crystal & theory & remark & energy of a form that breaks surface bonds, relative to the lowest intact form [eV] \\
\hline
Mn3 adsorbed on single-layer 1T-PtSe2 & r2SCAN+rVV10 & a lower structure may have been missed; this method missed its lab check; reactions weren't searched for, so a lower one may exist & -5.77 \\
6-atom Ti nanocluster on β-Si3N4(10-10) whose surface holds 4.5 NH2 and 4.5 NH per nm² & r2SCAN+rVV10 & this method missed its lab check; reactions weren't searched for, so a lower one may exist & -3.71 \\
Nb_2 on NH-terminated TiN(111), NH filling every site of the next N layer & r2SCAN+rVV10 & an idealized termination; this method missed its lab check; reactions weren't searched for, so a lower one may exist & -1.95 \\